According to DFT (PBEsol), bulk diffusion of Ag in Rh (remark: the same calculation in r2SCAN missed its lab check) has a relative energy of substitutional Ag, referenced to the most stable Ag state there of 0.00 eV and an energy difference between the substitutional Ag–vacancy pair on Rh sites and the most stable state of Ag there of 1.85 eV.